O-site vacancy in amorphous quaternary In–Ga–Zn–O, In:Ga:Zn = 5:1:6 | DFT-HSE06 (remark: a learned potential made the glass; not checked against measurements; the RPA puts such levels lower in energy; some of its traps are shallow in r2SCAN, and may ionise in a larger cell) | σ over samples of E(+2/0), each charge state at its most stable site: 0.12 eV
oxygen vacancy (V_O) in low-density amorphous InGaZnO4 (ρ = 5.24 g/cm³) | DFT-HSE06 (remark: a learned potential made the glass; not checked against measurements; the RPA puts such levels lower in energy) | σ over samples of E(+2/0), each charge state at its most stable site: 0.16 eV